Simulation summary

Formula & Space group & Case & Method & Result \\
\hline
VTi$_2$S$_4$Se$_2$ & - & 2D form, in the unit cell of Hf$_2$VS$_4$Se$_2$ & DFT-PBE & average distance from each atom to its closest neighbor 2.435 Å; vertical distance between the top and bottom atoms 2.868 Å; mean distance d$_{avg}$ of the 6 nearest atoms from the Ti site 2.519 Å \\
Nb$_2$CO$_2$ & - & 2D form, biaxial strain ε$_∥$ = -2% & DFT-PBEsol & average distance from each atom to its closest neighbor 2.086 Å; vertical distance between the top and bottom atoms 4.706 Å; shortest Nb–neighbor distance in the first coordination shell 2.067 Å; largest Nb–ligand distance in the first coordination shell 2.163 Å \\
Fe$_7$Nb$_6$ mu phase & - & +2% biaxial strain parallel to (0001), zero out-of-plane strain & DFT-PBE & average distance from each atom to its closest neighbor 2.581 Å; shortest Fe–neighbor distance in the first coordination shell 2.453 Å; largest Fe–ligand distance in the first coordination shell 2.955 Å \\
SnTaSe$_4$ & P2/m & in the unit cell of TaPtSe$_4$ & r²SCAN+D3(BJ) & average distance from each atom to its closest neighbor 2.579 Å; mean distance d$_{avg}$ of the 6 nearest atoms from the Sn site 2.679 Å \\
ordered Si$_{0.5}$Ge$_{0.5}$ & Cm & in the unit cell of SiSn & DFT-PBE & average distance from each atom to its closest neighbor 2.588 Å; mean distance d$_{avg}$ of the 4 nearest atoms from the Ge site 2.640 Å \\
GaScO$_3$ & C2/m & +3.38% [001]/[010] shear strain & DFT-PBEsol & average distance from each atom to its closest neighbor 1.888 Å; shortest Ga–neighbor distance in the first coordination shell 1.838 Å; largest Ga–ligand distance in the first coordination shell 1.866 Å \\
Sn$_2$ZrSr$_3$O$_9$ & Cmmm & +2% biaxial strain parallel to (010), zero out-of-plane strain & DFT-PBEsol & average distance from each atom to its closest neighbor 2.217 Å; shortest Sr–neighbor distance in the first coordination shell 2.797 Å; largest Sr–ligand distance in the first coordination shell 2.969 Å \\
Sn$_2$SO & - & 2D form, biaxial strain ε$_∥$ = -2% & DFT-PBEsol & average distance from each atom to its closest neighbor 2.264 Å; vertical distance between the top and bottom atoms 2.821 Å; shortest S–neighbor distance in the first coordination shell 2.565 Å; largest S–ligand distance in the first coordination shell 2.613 Å \\
Ru2Si & Pnma & on the lattice of Ni2Si & DFT-PBEsol & average distance from each atom to its closest neighbor 2.287 Å; mean distance d$_{avg}$ of the 13 nearest atoms from the Ru site 2.520 Å \\
chromium ditelluride & - & 2D form, +2% in-plane uniaxial strain perpendicular to the shortest lattice vector & DFT-PBEsol & average distance from each atom to its closest neighbor 2.668 Å; vertical distance between the top and bottom atoms 3.292 Å; shortest Cr–neighbor distance in the first coordination shell 2.668 Å; largest Cr–ligand distance in the first coordination shell 2.684 Å; in-plane transverse strain -1.071 % \\
NbTa$_2$K$_3$O$_9$ & P4/mmm & +2% biaxial strain parallel to (110), zero out-of-plane strain & DFT-PBEsol & average distance from each atom to its closest neighbor 2.178 Å; shortest O–neighbor distance in the first coordination shell 2.014 Å; largest O–ligand distance in the first coordination shell 2.036 Å \\
ZrZnSb$_2$ & R3m & in the unit cell of ZnTiSb$_2$ & DFT-PBE & average distance from each atom to its closest neighbor 2.679 Å; mean distance d$_{avg}$ of the 4 nearest atoms from the Zr site 2.804 Å \\
YLaH$_6$O$_6$ & P-6 & in the unit cell of YInH$_6$O$_6$ & DFT-PBEsol & average distance from each atom to its closest neighbor 1.183 Å; mean distance d$_{avg}$ of the 6 nearest atoms from the La site 2.472 Å \\
In$_2$SbAsSe$_3$Te$_3$ & - & 2D form, in the unit cell of Ga$_2$SbAsSe$_3$Te$_3$ & DFT-PBEsol & average distance from each atom to its closest neighbor 2.717 Å; vertical distance between the top and bottom atoms 6.990 Å; mean distance d$_{avg}$ of the 4 nearest atoms from the In site 2.802 Å \\
Nb$_4$KO$_5$F & P4/mmm & +5.4% [100]/[001] shear strain & DFT (r2SCAN) & average distance from each atom to its closest neighbor 2.158 Å; shortest F–neighbor distance in the first coordination shell 2.197 Å; largest F–ligand distance in the first coordination shell 2.197 Å \\
Sn3Ge4Si3 & Cm & -3% biaxial strain in the (001) plane, other dimensions held & DFT (r2SCAN) & average distance from each atom to its closest neighbor 2.429 Å; shortest Sn–neighbor distance in the first coordination shell 2.520 Å; largest Sn–ligand distance in the first coordination shell 2.745 Å \\
tetragonal LuPt$_{4}$P$_{2}$ & P4$_{2}$/mnm, No. 136 & on the lattice of LuNi4P2 & DFT-PBEsol & average distance from each atom to its closest neighbor 2.225 Å; mean distance d$_{avg}$ of the 9 nearest atoms from the Pt site 2.480 Å \\
ordered Cr$_2$S$_{1.5}$Se$_{1.5}$ & R3 & under uniaxial strain of +1.6% in the [0001] direction, other dimensions fixed & DFT (r2SCAN) & average distance from each atom to its closest neighbor 2.443 Å; shortest Se–neighbor distance in the first coordination shell 2.501 Å; largest Se–ligand distance in the first coordination shell 2.554 Å \\
SnCdTe2 & - & sheet & DFT-PBEsol & average distance from each atom to its closest neighbor 2.935 Å; vertical distance between the top and bottom atoms 3.422 Å; cell length a 4.243 Å; mean distance d$_{avg}$ of the 3 nearest atoms from the Cd site 3.010 Å \\
CrNbO4 & Cmcm & on the lattice of CrVO4 & DFT (r2SCAN) & average distance from each atom to its closest neighbor 1.853 Å; mean distance d$_{avg}$ of the 4 nearest atoms from the Nb site 1.848 Å \\
WAl & C2/m & on the lattice of TiAl & DFT-PBEsol & average distance from each atom to its closest neighbor 2.634 Å; mean distance d$_{avg}$ of the 12 nearest atoms from the W site 2.827 Å \\
Na$_2$Ge$_2$Se$_5$ & Cmcm & under uniaxial strain of -2.4% in the [010] direction, other dimensions fixed & DFT-PBEsol & average distance from each atom to its closest neighbor 2.483 Å; shortest Se–neighbor distance in the first coordination shell 2.302 Å; largest Se–ligand distance in the first coordination shell 2.394 Å \\
TiHfCN & R3m & +3.6% uniaxial strain along [1-100], other dimensions held & DFT-PBE & average distance from each atom to its closest neighbor 2.222 Å; shortest Ti–neighbor distance in the first coordination shell 2.196 Å; largest Ti–ligand distance in the first coordination shell 2.295 Å \\
zinc tungsten oxide & P2/c & +1.5% [100]/[010] shear strain & DFT-PBE & average distance from each atom to its closest neighbor 1.891 Å; shortest Zn–neighbor distance in the first coordination shell 2.061 Å; largest Zn–ligand distance in the first coordination shell 2.298 Å \\